Cl on S's site with added H near the interface of amorphous HfO2 on monolayer MoS2, 1.3 Å into the monolayer MoS2 from interface 1 by TASK (remark: one site in one model; one charge is only metastable; the same calculation in HSE06 missed its lab check) → trap level E_t(+1/0) measured from E_V of the MoS2 monolayer 1.87 eV, trap level E_t(0/-1) measured from E_V of the MoS2 monolayer 2.30 eV, trap level E_t(-1/-2) measured from E_V of the MoS2 monolayer 2.36 eV